[transition-state theory on ωB97M-V//r²SCAN+rVV10] methylated a-SiO2 (SiOCH model) with 2.8 Si-CH3 and 1.4 OH per nm², bis(2,4-dimethylpentadienyl)ruthenium adsorbed on a full inhibitor layer of acetic acid (bound by AcOH + OH* → C2H3O2* + H2O; 0.7 per nm²), 1.45 nm² of surface per supercell (remark: not checked against measurements; one patch of a glass that a learned potential made; the slab may have a lower form; with estimated vibrations): log10 of the rate constant for non-dissociative desorption in s⁻¹ at 150 °C = 11.8